DFT results

dimerized Si₀.₅Ge₀.₅(100)-(2×1) with all dimer atoms singly capped by hydrogen, etch step H(g) → H (on the site's neighbour Si), with the surface's Ge-Si parted (the first reaction of H• near the Si-Si back bond of (*GeH)(*Si)2SiH), near the site: one Si that starts bonded to Si at 2.35, Ge at 2.38, Ge at 2.40 and Ge at 2.41 Å, 1.22 nm² cell
functional: r²SCAN+rVV10
remark: one random arrangement of the alloy
change in outward dipole moment per cell from the initial surface to the adsorbed products: -0.07 e Å

bare (110) surface of In₀.₅Ga₀.₅As, etch step HCl(g) → Cl (on 1 In) + H (on 1 As) (HCl splitting its H-Cl bond, starting over In and As), 1.46 nm² cell
functional: r²SCAN+rVV10
remark: the alloy is an ordered stand-in
change in outward dipole moment per cell from the initial surface to the adsorbed products: -0.25 e Å

dimerized silicon (100)-(2×1) with one Si–H bond per dimer atom, reaction Si-H* + GaMe3 → Si-Me* + GaHMe2 (ligand's swap with surface hydrogen), 1.18 nm² cell
functional: r²SCAN+rVV10
Δμz per cell at the TS relative to the surface before reaction (z along the outward normal): 0.17 e Å
Hirshfeld net atomic charge of the reacting silicon in the activated complex: 0.13 e
Hirshfeld net atomic charge of the reacting hydrogen in the activated complex: -0.09 e
Hirshfeld net atomic charge of the reacting gallium in the activated complex: 0.35 e
Hirshfeld net atomic charge of the reacting carbon in the activated complex: -0.20 e
change in outward dipole moment per cell from the pre-reaction to the post-reaction surface (any gaseous product removed): 0.11 e Å